formula	system	theory	shortest bond from adsorbate Si to surface Rh [Å]	shortest bond from adsorbate H to surface Rh [Å]
SiH3(NEt2) adsorbed on bare Rh(111)	coverage 1.01 per nm², reacted: split into SiC4H10N (on Rh) and 3 × H (on Rh), 3 Si-H bonds opened	r2SCAN+rVV10	2.27	1.78